Simulation summary

1. NaMg$_2$AlSe$_4$ (I-42m, No. 121), at the lattice parameters of NaMg$_2$AlS$_4$: r2SCAN meta-GGA ⟨d$_{NN}$⟩ 2.388 Å, ⟨d$_{NN}$⟩ (Se site, 4-fold coordination) 2.466 Å